Formula & Symmetry & System & Method & Remark & ²⁵Mg isotropic hyperfine coupling constant [MHz] & Axial component b of the ²⁵Mg hyperfine tensor (A$_{∥}$ = A$_{iso}$ + 2b) [MHz] \\
\hline
MgO & Fm-3m & Sc on Mg's site, charge 0, spin 1/2, about D4h symmetry, nucleus: Mg with 6 O at 2.10 to 2.11 Å, 2.98 Å from the atom with the most spin, mean of 4 alike & r2SCAN on HSE06 geometries & a mean over unlike nuclei or directions; another electronic state than HSE06's; not a gapped ground state in this method; the isotropic part lacks core polarization & -1.92 & -0.12 \\